DFT results

Formula  Space group  Case  Theory  Remark  Surface energy [J/m2]
Sn2HgS3  I4/mmm  (100) surface, 8.1 Å film  LDA  doubtful: it includes the strain energy of another functional's geometry  0.37
hexagonal SnTe (tin(II) telluride)  P63/mmc  (11-20) facet, 10.8 Å film  PBEsol  -  0.37
monoclinic Al3Pt2Sr2 (100) surface  C2/m  14.6 Å film  r2SCAN  -  1.07
monoclinic ClCuIn2Se3 (010) surface  Cm  10.2 Å film  r2SCAN  -  0.42
NbMoAl6  C2/m  (010) surface, 5.8 Å film  SevenNet-0 (machine-learned potential)  -  1.41
Sc5Pt4Zn  P4/mmm  (101) surface, 13.0 Å film  r2SCAN  -  1.85
tetragonal Cu4YZn2 (100) surface  I4/mmm  9.5 Å film  r2SCAN  -  1.56
trigonal CN3Zr4 (11-20) surface  P-3m1  4.8 Å film  HISS  doubtful: it includes the strain energy of another functional's geometry  2.87
tetragonal Mg3MnO4 (100) surface  I4/mmm  4.3 Å film  rigid-ion Morse (force field)  not the ground state  1.04
orthorhombic Al4CuNbRu4 (010) surface  Amm2  6.3 Å film  HSE06  doubtful: it includes the strain energy of another functional's geometry  2.35
orthorhombic La2N4W (010) surface  Fddd  8.0 Å film  r2SCAN  -  1.46
IrNiCu2  P4mm  (110) surface, 7.4 Å film  HSE12s  doubtful: it includes the strain energy of another functional's geometry  1.91